Calculated properties

At the r2SCAN level, interstitial C at the I2 stacking fault on (0001) in Re (space group P63/mmc) shows a carbon Bader net charge at the most energetically favourable site within the fault of -1.41 e, a nearest-neighbor distance of C at the most stable fault site of 2.04 Å, a carbon Bader net charge away from the fault (bulk-like site) of -1.42 e, a distance between C and its closest neighboring atom, far from the fault of 2.039 Å and a relaxation volume at a bulk-like site far from the fault plane of 6.3 Å^3. At the r2SCAN on r2SCAN+rVV10 geometries level, a C atom (in C7H5CoO2; bonded to O and Co) of reacted CoCp(CO)2 (inserted into a surface Si-O bond) on dehydrated amorphous SiO$_{2}$ with strained, exposed Si sites and 1.4 free OH/nm² (coverage 0.69 × 10¹⁴ cm⁻²) (remark: one small patch, and a learned potential made the glass; the surface is metastable, as it has a lower form; other products may be lower) shows a Q$_{Bader}$ of C (ground state) of 0.99 e. According to r2SCAN on r2SCAN+rVV10 geometries, a C atom (in C11H21O2; bonded to 3 H and C; one of 6 alike) of reacted 2,2,6,6-tetramethyl-3,5-heptanedione (enol) (turned into C11H21O2 (with H from the slab, on Si)) on H/Si(100)-(2×1) (1 ML, one H per dimer atom) (coverage 0.42 × 10¹⁴ cm⁻²) (remark: other products may be lower) has a Q$_{Bader}$ of C (ground state) of 0.07 e, a Q$_{Bader}$ of C (final state, incl. core-hole charge) of -1.07 e, an increase in the adsorbate's Bader electron population with the core hole (an overestimate of the charge transfer) of 0.07 and a highest minus lowest initial-state C 1s core-level shift (CLS) among like atoms of 0.19 eV. According to r2SCAN on r2SCAN+rVV10 geometries, a C atom (in C3H9Si; bonded to 3 H and Si; one of 2 alike) of reacted SiMe3Cl (split into C3H9Si (on Si and Ti) and Cl (on Ti)) on clean C54-TiSi$_{2}$(001) (coverage 0.64 × 10¹⁴ cm⁻²) (remark: the thin slab distorts; the surface is metastable, as it has a lower form; other products may be lower) has a Q$_{Bader}$ of C (ground state) of -0.77 e, a Q$_{Bader}$ of C (final state, incl. core-hole charge) of -1.41 e, an increase in the adsorbate's Bader electron population with the core hole (an overestimate of the charge transfer) of 0.69 and a highest minus lowest initial-state C 1s core-level shift (CLS) among like atoms of 0.09 eV. According to r2SCAN on r2SCAN+rVV10 geometries, a C atom (in C7H9Ru; bonded to 3 H and C) of the adsorbed product of the step O-H* + Ru(EtCp)2 → O-Ru(EtCp)* + EtCpH on hydroxylated monoclinic HfO2(-111), with 2.3 terminal OH and 2.3 bridging OH per nm² (coverage 0.76 per nm²) (remark: the product may have lower forms) has a Q$_{Bader}$ of C (ground state) of -0.03 e, a Q$_{Bader}$ of C (final state, incl. core-hole charge) of -1.11 e and an increase in the adsorbate's Bader electron population with the core hole (an overestimate of the charge transfer) of 0.13. According to r2SCAN on r2SCAN+rVV10 geometries, a C atom (bonded to 3 H and Si; one of 4 alike) of intact adsorbed SiMe4 on clean RuAl(110) slab (coverage 1.00 × 10¹⁴ cm⁻²) has a Q$_{Bader}$ of C (ground state) of -0.77 e and a highest minus lowest initial-state C 1s core-level shift (CLS) among like atoms of 0.44 eV. At the r2SCAN on r2SCAN+rVV10 geometries level, a C atom (in C4H10AlO; bonded to H, O and 2 C) of reacted AlMe2(OiPr) (split into C4H10AlO (on Mo and O) and CH3 (on Mo)) on O-covered Mo(110) (0.50 ML, threefold sites, 2×1) (coverage 0.89 × 10¹⁴ cm⁻²) (remark: other products may be lower) shows a Q$_{Bader}$ of C (ground state) of 0.48 e, a Q$_{Bader}$ of C (final state, incl. core-hole charge) of -0.57 e and an increase in the adsorbate's Bader electron population with the core hole (an overestimate of the charge transfer) of 0.37. According to r2SCAN on r2SCAN+rVV10 geometries, a C atom (in CH3O2S; bonded to 3 H and S) of reacted MeSO3H (split into CH3O2S (on Co) and OH (on Co)) on Co(0001) (clean surface) (coverage 1.19 × 10¹⁴ cm⁻²) (remark: other products may be lower) has a Q$_{Bader}$ of C (ground state) of -0.18 e, a Q$_{Bader}$ of C (final state, incl. core-hole charge) of -1.14 e and an increase in the adsorbate's Bader electron population with the core hole (an overestimate of the charge transfer) of 0.58. According to r2SCAN on r2SCAN+rVV10 geometries, a C atom (bonded to 3 H and Si; one of 3 alike) of intact adsorbed SiMe3(OEt) on clean TiN(100) slab (coverage 0.86 × 10¹⁴ cm⁻²) has a Q$_{Bader}$ of C (ground state) of -0.71 e and a highest minus lowest initial-state C 1s core-level shift (CLS) among like atoms of 0.09 eV. At the r2SCAN on r2SCAN+rVV10 geometries level, a C atom (in C8H24N4Ta; bonded to 3 H and N; one of 8 alike) of reacted Ta(NMe2)5 (split into C8H24N4Ta (on Co and Si) and C2H6N (on Si)) on adsorbate-free (111) surface of CoSi$_{2}$ with Si/Co/Si as its top three atomic layers (coverage 0.91 × 10¹⁴ cm⁻²) (remark: other products may be lower) shows a Q$_{Bader}$ of C (ground state) of 0.30 e, a Q$_{Bader}$ of C (final state, incl. core-hole charge) of -0.82 e, an increase in the adsorbate's Bader electron population with the core hole (an overestimate of the charge transfer) of 0.54 and a highest minus lowest initial-state C 1s core-level shift (CLS) among like atoms of 0.50 eV. At the r2SCAN on r2SCAN+rVV10 geometries level, a C atom (bonded to 2 C and O) of intact adsorbed hexafluoroacetylacetone (enol) on OH-terminated m-ZrO$_{2}$($\bar{1}$11) (4.5 bridging OH nm⁻²) (coverage 0.75 × 10¹⁴ cm⁻²) (remark: at best metastable, as a reacted form is lower; a bond of the surface opens) shows a Q$_{Bader}$ of C (ground state) of 0.43 e, a Q$_{Bader}$ of C (final state, incl. core-hole charge) of -0.52 e and an increase in the adsorbate's Bader electron population with the core hole (an overestimate of the charge transfer) of 0.20. At the r2SCAN on r2SCAN+rVV10 geometries level, a C atom (in C5H7O2; bonded to O and 2 C; one of 2 alike) of reacted acetylacetone (enol) (split into C5H7O2 (on Zn) and H (on O)) on (0001)-oriented wurtzite-phase ZnO, surface-hydroxylated to 5.6 bridging OH groups/nm² (coverage 0.92 × 10¹⁴ cm⁻²) (remark: the slab has an unscreened polarization field; other products may be lower; less sure, as electrons probably drifted into a level that the hole pulls down) shows a Q$_{Bader}$ of C (final state, incl. core-hole charge) of -0.37 e and an increase in the adsorbate's Bader electron population with the core hole (an overestimate of the charge transfer) of 0.27. According to r2SCAN on r2SCAN+rVV10 geometries, a C atom (in C2H6NSi; bonded to 3 H and N; one of 2 alike) of reacted SiH3(NMe2) (split into C2H6NSi (on Rh) and 3 × H (on Rh)) on Rh(111) (clean surface) (coverage 1.01 × 10¹⁴ cm⁻²) (remark: other products may be lower) has a Q$_{Bader}$ of C (ground state) of 0.36 e. According to r2SCAN on r2SCAN+rVV10 geometries, a C atom (in C2H4O; bonded to H, O and C, and to N of the surface) of reacted MeCHO (turned into C2H6NO (with NH2 from the slab, on Si)) on amorphous Si2N2O with 1.7 NH2, 3.4 OH and 3.4 NH per nm² (coverage 0.85 × 10¹⁴ cm⁻²) (remark: one small patch, and a learned potential made the glass; the surface is metastable, as it has a lower form; other products may be lower) has a Q$_{Bader}$ of C (ground state) of 0.91 e, a Q$_{Bader}$ of C (final state, incl. core-hole charge) of -0.21 e and an increase in the adsorbate's Bader electron population with the core hole (an overestimate of the charge transfer) of 0.69. According to r2SCAN on r2SCAN+rVV10 geometries, a C atom (bonded to 3 H and C; one of 2 alike) of gaseous diethyl sulfide (Et2S) (isolated molecular species) has a Q$_{Bader}$ of C (ground state) of 0.13 e and a Q$_{Bader}$ of C (final state, incl. core-hole charge) of -1.09 e. According to r2SCAN on r2SCAN+rVV10 geometries, a C atom (in C3H9Si; bonded to 3 H and Si, and to Ru of the surface; one of 2 alike) of reacted SiMe3Cl (split into C3H9Si (on Ru) and Cl (on Ru)) on Ru(0001) (clean surface) (coverage 0.99 × 10¹⁴ cm⁻²) (remark: other products may be lower) has a Q$_{Bader}$ of C (ground state) of -0.76 e, a Q$_{Bader}$ of C (final state, incl. core-hole charge) of -1.39 e and an increase in the adsorbate's Bader electron population with the core hole (an overestimate of the charge transfer) of 0.61.